First-principles data

Calculations on selenium in Pm-3m with DFT (PBEsol) yield a theoretical density of 6.086 g/cm³, a nearest-neighbor distance averaged over all atoms of 2.783 angstrom, a unit cell dimension a of 2.783 angstrom and a ⟨d⟩ from the Se site to its 6 NNs of 2.783 angstrom. In the lab, Se (hexagonal, P3121) shows a density of 4.808 g/cm³ (299 K).
With DFT (PBE), we obtain for Ag3Cu3Sn2 in R-3m a theoretical density of 9.077 g/cm³, a nearest-neighbor distance averaged over all atoms of 2.706 angstrom, a unit cell dimension a of 4.596 angstrom, a c-axis length of 22.55 angstrom and a ⟨d⟩ from the Ag site to its 8 NNs of 2.886 angstrom.
With DFT (PBE), we obtain for ordered HgS0.5Se0.5 in R-3m a theoretical density of 9.224 g/cm³, a nearest-neighbor distance averaged over all atoms of 2.828 angstrom, a unit cell dimension a of 4.018 angstrom, a c-axis length of 19.78 angstrom and a ⟨d⟩ from the Hg site to its 6 NNs of 2.846 angstrom.
With DFT (PBEsol), we obtain for BaFeSTe in Pmm2 a theoretical density of 5.725 g/cm³, a nearest-neighbor distance averaged over all atoms of 2.630 angstrom, a unit cell dimension a of 4.579 angstrom, a unit-cell edge length b of 4.770 angstrom, a c-axis length of 9.371 angstrom and a ⟨d⟩ from the Fe site to its 5 NNs of 2.501 angstrom.